First-principles data

Cu2CdGeS2Se2 in Fmm2, orthorhombic (-3.6% biaxial strain in the (001) plane, other dimensions held) was studied in PET-OMAD-S (machine-learned potential) (remark: without LO-TO splitting), where its highest zone-center phonon equals 376 cm⁻¹.
Within DFT (PBEsol), SbNbO4 in Cmc21 (+1.6% biaxial strain in the (001) plane, other dimensions held) (remark: without LO-TO splitting) is found to have a highest zone-center phonon of 856 cm⁻¹.
AlInGa2N2As2 in Pm, monoclinic was studied in DFT (PBEsol) (remark: without LO-TO splitting), where its highest zone-center phonon equals 588 cm⁻¹.
NbCu2Al in P63/mmc, hexagonal was studied in SevenNet-0 (machine-learned potential) (remark: without LO-TO splitting), where its highest zone-center phonon equals 341 cm⁻¹.
Within DFT (PBEsol), NaLi2Nb3O6 in Cm (remark: without LO-TO splitting) is found to have a highest zone-center phonon of 636 cm⁻¹.
Within DFT (PBEsol), InAl4P3As2 in R3m, rhombohedral (at 3 GPa) (remark: without LO-TO splitting) is found to have a highest zone-center phonon of 472 cm⁻¹.
Mn4Pd4Ge in I4/mmm (on the lattice of Ag4Pd4Ge) was studied in DFT (PBEsol) (remark: without LO-TO splitting), where its highest zone-center phonon equals 217 cm⁻¹.
Within r2SCAN meta-GGA, SrLi2SiTe4 in I-42m (remark: without LO-TO splitting) is found to have a highest zone-center phonon of 356 cm⁻¹.
Within DFT (PBEsol), SrCd3O4 in Pm-3m, cubic (remark: without LO-TO splitting) is found to have a highest zone-center phonon of 438 cm⁻¹.
K2SrSnTe4 in I-42m (+1.5% uniaxial strain along [100], other dimensions held) was studied in r2SCAN meta-GGA (remark: without LO-TO splitting), where its highest zone-center phonon equals 179 cm⁻¹.
W2TiAl in P42/mmc, tetragonal was studied in PET-OMAD-S (machine-learned potential) (remark: without LO-TO splitting), where its highest zone-center phonon equals 350 cm⁻¹.
Within DFT (PBEsol), Mg2Au3Zn3 in Amm2, orthorhombic (remark: without LO-TO splitting) is found to have a highest zone-center phonon of 300 cm⁻¹.